crystal; space group; system; functional; remark; result
Sc-Ni-Cd compound ScNi₄Cd; #216; Co(Ni), 1 out of 16; SOGGA; -; substitution energy 0.5 eV
W3VS5Se3; Pm; neutral W-on-Se antisite (site 3 of 3), 24-atom cell; optPBE-vdW; -; density of states within about 0.4 eV of the Fermi level 0.094 states/eV per atom
Zr4TiZn5; P4/mmm; (110) surface, 6.9 Å film; DFT (r2SCAN); -; calculated band gap 0.0 eV
B2 USb; -; (110) surface, slab thickness = 13.0 Å; DFT (PBEsol); -; surface energy 1.0 J/m²
GaBN₂; #38; -; vdW-DF3-opt2; -; electron effective mass 0.55 electron masses
Ir-Au-Sn compound IrAuSn₄; -; (101) thin film, t_film ≈ 11 Å, surface ∥ parent {111}_cubic, outermost Sn → Ge; hybrid DFT (HSE06); -; calculated band gap 0.0 eV
InGa4BP6; Cm; -; hybrid DFT (HSE06); -; formation energy -0.3 eV per atom
yttrium scandium aluminum nitride (YSc₄AlN₆); #8; V(Sc)[0] (site 4 of 4), 24-atom host supercell; optB86b-vdW; doubtful: the moment doesn't fit the electron count, so bands are partly filled on this k-mesh; "net spin moment of the cell 1.649 μB; largest spin moment on one atom 0.290 μB"
Zr₂TaSiC₄; #156; (112̄0) surface, slab thickness = 8.5 Å; BEEF-vdW; -; work function 3.5 eV
ordered Sn₀.₁₂₅Ge₀.₈₇₅; #115; V(Ge)[0] (site 3 of 4), 32-site supercell, μ_Ge at the Ge-rich limit; PET-MAD-S 1.6 (machine-learned potential); -; formation energy 2.5 eV
TaMo₃Se₇Te; #156; Br(Te), 1 out of 4; MS0; doubtful: it includes the strain energy of another functional's geometry; substitution energy 0.4 eV
GaAl₄BN₆; #143; C(N) (site 1 of 4), 1 out of 18; MACE-MPA-0+D3(BJ) (machine-learned potential); -; substitution energy 3.7 eV
MgAg2SnSe4; I-4; Pb substituting for Ag (site 2 of 2), 1 in 8; hybrid DFT (HSE06); doubtful: it includes the strain energy of another functional's geometry; substitution energy 1.0 eV
ordered KCaAs₀.₂₅P₀.₇₅; #107; -; hybrid DFT (HSE06); -; volume 32 Å³ per atom
copper iron antimonide (CuFeSb); -; (112̄0) thin film, about 8 Å thick, with silver in place of the outermost copper; PBEsol+DMFT; -; "largest lasting moment of a d shell in the paramagnet 2.259 μB; largest instantaneous moment of a d shell 2.572 μB"
Ba₄PBiO; #107; Sb(Bi), 1 out of 5; DFT (PBEsol); -; "calculated widest gap near the Fermi level 0.481 eV; calculated gap between filled and empty levels 0.481 eV"
pseudobrookite Sc₂TiO₅; -; (001) surface, slab thickness = 20.0 Å; DFT (r2SCAN); -; calculated band gap 3.6 eV
ZnIn2SSe3; P1; Br substituting for Se (site 2 of 3), 1 in 15; DFT-LDA; doubtful: it includes the strain energy of another functional's geometry; substitution energy 0.4 eV
rock-salt MnN; Fm-3m; Bi substituting for Mn, 1 in 16; DFT (r2SCAN); not the ground state; "density of states within about 0.4 eV of the Fermi level 0.350 states/eV per atom; spin polarisation near the Fermi level 45.27 %; largest spin moment on one atom 3.624 μB"
Rh4PdGa5; P4/mmm; -; DFT-LDA; -; density of states within about 0.2 eV of the Fermi level 0.356 states/eV per atom
ordered W₀.₂₅Mo₀.₇₅Se₁.₅Te₀.₅; #44; W(Te)[0], 24-atom host supercell; hybrid DFT (HSE06); -; calculated gap between filled and empty levels 0.000 eV
zirconium boride (Zr₃B₄); #71; (100) surface, slab thickness = 8.0 Å; r²SCAN+rVV10; -; work function 3.5 eV
scandium hafnium boride (Sc₂HfB₆); #191; (101̄0) surface, slab thickness = 14.1 Å; hybrid DFT (HSE06); -; calculated band gap 0.0 eV
yttrium selenide (Y₂Se₃); #12; -; DD-RSH-CAM; -; "calculated widest gap near the Fermi level 2.425 eV; calculated gap between filled and empty levels 2.425 eV"
ordered CdS₀.₅Te₀.₅; #31; (100) surface, slab thickness = 13.1 Å; PBEsol+D3; -; calculated band gap 1.3 eV
RbH₄VO₂F₄; #15; Vac(H)[0] (site 2 of 2), pure-element reservoirs, 24-atom supercell; r²SCAN-L; doubtful: it includes the strain energy of another functional's geometry; formation energy 1.0 eV
Al₃PAs₂; #36; (110) surface, slab thickness = 11.9 Å; DFT-LDA; doubtful: it includes the strain energy of another functional's geometry; surface energy 0.9 J/m²
LiPoO₂Br; #11; (010) surface, slab thickness = 4.1 Å; DFT (r2SCAN); -; surface energy 0.4 J/m²
Sb₂SSeTe; -; Sn(Sb) (site 4 of 6) in a sheet, 1 out of 18; hybrid DFT (HSE06); doubtful: the cells may differ in a second way, such as a distortion that only some of them made, so their differences needn't come from the stated change; substitution energy -0.4 eV
Cs₂HgClBr₃; #71; -; DFT-LDA; -; calculated band gap 1.3 eV
Rb3Mn2Br7; I4/mmm; (001) surface, 13.6 Å film; PBEsol+DMFT; not the ground state; "largest lasting moment of a d shell in the paramagnet 4.862 μB; largest instantaneous moment of a d shell 4.875 μB"
Mg-Ni-Al compound Mg₂NiAl₃; #194; -; DFT (PBEsol); -; bulk modulus 86 GPa